DFT results

At the DFT (r2SCAN) level, monoclinic Ga₃BN₃P in Cm, monoclinic (constrained to the Al₃BN₃P lattice) (remark: doubtful: the result may have an error that comes from the set-up or the analysis) shows a mean first-shell distance at the Ga site of 1.954 Å. At the hybrid DFT (HSE06) level, Rb2Ga2As2O in C2/m shows a mean first-shell distance at the Ga site of 1.873 Å. At the r2SCAN+D3(BJ) level, Ga3SbSTe5 in R3m (remark: doubtful: the result may have an error that comes from the set-up or the analysis) shows a mean first-shell distance at the Ga site of 2.768 Å. At the DFT (r2SCAN) level, monoclinic Ga₆N₂P₃Sb in Pm, monoclinic (remark: doubtful: the result may have an error that comes from the set-up or the analysis) shows a mean first-shell distance at the Ga site of 2.217 Å.